DFT results

| Crystal | Space group | Theory | Heat of formation [eV atom⁻¹] |
|---|---|---|---|
| PdK2S2 | Immm | HSE06+D3 | -1.12 |